Calculated properties

r²SCAN+rVV10 predicts that a surface Ge atom (bonded to 3 Ge, and to N of the adsorbate; 1.6 Å below the adsorbate-free surface's top heavy atom) beside reacted Hf(NMe2)4 (turned into C8H26HfN4O (with H2O from the slab, on Ge and O)) on Ge(100)(2×1) with 0.5 ML OH and 0.5 ML H paired on each dimer, with OH confined to one side of the row (adsorption density 0.78 nm⁻²) (remark: other products may be lower) has a shortest bond length Ge-Ge of 2.44 Å, a longest bond length Ge-Ge of 2.52 Å and a bond length Ge-N (to the adsorbate) of 1.95 Å.